DFT results

Within r2SCAN+U, Fe4W2O9 (C2) (remark: the magnetic order is undecided) is found to have a maximum local moment m_max of 3.40 μ_B, a saturation magnetic polarisation J_s of 0.00 T and a lowest energy among non-FM spin configurations, referenced to FM of -2.6 meV per magnetic atom.

Cu2Au4O3 (P-3m1) was studied in DFT-r2SCAN (remark: the magnetic order is undecided), where its maximum local moment m_max equals 0.94 μ_B, its saturation magnetic polarisation J_s equals 0.08 T, its magnitude of the spin polarization at the Fermi level equals 2 % and its lowest energy among non-FM spin configurations, referenced to FM equals -2 meV per magnetic atom.

Co4Ge (R-3m) was studied in DFT-r2SCAN, where its maximum local moment m_max equals 1.95 μ_B, its saturation magnetic polarisation J_s equals 1.41 T, its magnitude of the spin polarization at the Fermi level equals 61 % and its lowest energy among non-FM spin configurations, referenced to FM equals 72 meV per magnetic atom.

Within DFT-r2SCAN, Ti3CrC (P21/m) is found to have a maximum local moment m_max of 2.33 μ_B, a saturation magnetic polarisation J_s of 0.00 T and a magnitude of the spin polarization at the Fermi level of 0.00 %.

Within DFT-r2SCAN, ZnFe2S4 (Pc) is found to have a maximum local moment m_max of 3.41 μ_B, a saturation magnetic polarisation J_s of 0.00 T and a lowest energy among non-FM spin configurations, referenced to FM of -496 meV per magnetic atom.

Within DFT-r2SCAN, Ca8Co3MnGa4As4O12 (P-42m) (remark: the magnetic order is undecided) is found to have a maximum local moment m_max of 3.15 μ_B, a saturation magnetic polarisation J_s of 0.05 T and a magnitude of the spin polarization at the Fermi level of 27 %.

Within DFT-r2SCAN, CrNiSi2 (P21) is found to have a maximum local moment m_max of 0.47 μ_B and a magnitude of the spin polarization at the Fermi level of 0.00 %.

BaY3InSi2 (Pmmm) was studied in DFT-r2SCAN (remark: the magnetic order is undecided), where its maximum local moment m_max equals 0.17 μ_B, its saturation magnetic polarisation J_s equals 0.00 T, its magnitude of the spin polarization at the Fermi level equals 0.00 % and its lowest energy among non-FM spin configurations, referenced to FM equals -20 meV per magnetic atom.